{"compound": "Au₃In₂Pb", "space_group": "No. 5", "method": "GGA-PBE", "mean bond length between the Pb site and its 8 nearest neighbours [Å]": 3.028}